Calculated properties

formula; space group; system; functional; remark; result
Cu2HfIn; Fm-3m; neutral In-site vacancy, under indium-rich conditions; r2SCAN; ends as Cu on In's site beside a vacancy of Cu; energy of formation 1.0 eV
A-La2O3; -; defect pair of the O self-interstitial and a Ge-on-La substitution; HSE06; "some electrons of Ge_La–O_i(-5) may be the host's own; the host may rearrange around Ge_La–O_i(-5)"; association energy (positive if bound) for (Ge_La-O_i)^{5-} from Ge_La^{3-} + O_i^{2-} -0.12 eV
Ba3Ti2O7; Fmm2; Ba–Ti antisite pair, charge: 0; r2SCAN; -; antisite pair formation energy (nearby sites) 5.37 eV
Cu3(AsF6)F6; Im-3m; (100)-oriented surface, a half layer of F termination above F; r2SCAN; -; surface relaxation Δz of the outer F atoms (relative to the slab center, outward positive) -0.11 Å
VMoO5; P4/n; (001)-oriented surface, O termination above V and 4 O; r2SCAN+rVV10; -; calculated band gap at the surface 0.86 eV
LiCaYBr6; P-31c; Zr on Y's site; r2SCAN+rVV10 with HSE06 band edges; -; "N_unpaired (q = +1) 0.00; N_unpaired (q = 0) 1; N_unpaired (q = -1) 2"
SrSeO3; P21/c; Sr-site vacancy, optimal growth conditions for forming the defect; r2SCAN+rVV10 with HSE06 band edges; -; "E_form at the VBM (q = +1) 3.58 eV; E_form at the VBM (q = 0) 3.93 eV; E_form at the VBM (q = -1) 4.35 eV; E_form at the VBM (q = -2) 6.01 eV"
ordered Hf0.75Zr0.25O2; P1; Hf-site vacancy, 1a site (0, 0.5, 0.44), most favorable growth conditions for the defect; r2SCAN with HSE06 band edges; -; "E_form at the VBM (q = +1) 5.67 eV; E_form at the VBM (q = 0) 6.96 eV; E_form at the VBM (q = -1) 8.33 eV; E_form at the VBM (q = -2) 9.98 eV; E_form at the VBM (q = -4) 13.49 eV"